Formula	Space group	Case	Theory	Remark	Result
RbMnI₃	#2	neutral V_I (2-fold site), supercell of 30 atoms	HSE06	doubtful	calculated widest band gap in the vicinity of the Fermi level 2.237 eV
monoclinic Ba₂BiSbO₆	-	Zn_Bi, 1 in every 4 substituted	HSE06	-	calculated widest band gap in the vicinity of the Fermi level 2.622 eV; calculated gap between the highest occupied and lowest unoccupied levels 0.000 eV
A15 Mo₃Sn	-	W_Sn, 1 in every 8 substituted	r2SCAN	-	energy of substitution 0.6 eV
SrAu10Zn2	P-1	neutral Zn interstitial, 26-atom cell	BEEF-vdW	-	electronic density of states near the Fermi level (within about 0.4 eV) 0.288 states/eV per atom
ordered Mg₀.₂Zn₀.₈S₀.₆Te₀.₄	#8	neutral V_Te (next to 3 Mg and 1 Zn), pure-element reservoirs, 30-atom supercell	PBEsol	-	formation energy 1.6 eV
MnHgSe₂(11-20) surface	#166	8.4 Å thin film	r2SCAN	-	WF 5.5 eV
zeta-V₄C₃(10-11) surface	-	10.0 Å thin film	r²SCAN+D3(BJ)-ATM	-	electronic density of states near the Fermi level (within about 0.2 eV) 0.533 states/eV per atom
Sc₆C₂PSe₃	#2	-	HSE06	-	electronic density of states near the Fermi level (within about 0.4 eV) 0.191 states/eV per atom
Hf3Co2Au3	P-62m	-	vdW-DF-C09	-	electronic density of states near the Fermi level (within about 0.2 eV) 0.597 states/eV per atom
CoCuAl₃	#160	Ga_Al (next to 3 Co), 1 in every 21 substituted	PBEsol	-	a 2.729 Å; lattice parameter c 31.64 Å; ⟨d⟩ from the doped site to its 3 NNs 2.431 Å; relative variation of the volume per atom 0.078 %
Sc3Si5	P31m	neutral Si-on-Sc antisite, 24-atom cell	HSE06	doubtful: the average over energy may be far from the value at the Fermi level itself, and can even change the other way	electronic density of states near the Fermi level (within about 0.4 eV) 0.288 states/eV per atom
Cu₄GaP₁₀	#160	Li_Cu (6-fold site), 1 in every 8 substituted	r2SCAN	-	electronic density of states near the Fermi level (within about 0.4 eV) 0.347 states/eV per atom
KNaEuNbO5	P4/nmm	(100) surface, 8.5 Å film	HSEsol	-	largest single-site spin moment (m_max) 6.001 Bohr magnetons
fluorite AmO₂	-	P_O, 1 in every 16 substituted	PBEsol	-	net spin magnetic moment per cell 39 Bohr magnetons; largest single-site spin moment (m_max) 4.803 Bohr magnetons
Ti₄IrCu	#123	-	HSE06	doubtful: it includes the strain energy of another functional's geometry	ΔH_f -0.5 eV per atom
ScBiSe₃(010) surface	#11	7.9 Å thin film	LDA	doubtful: it includes the strain energy of another functional's geometry	γ_surf 0.6 J/m2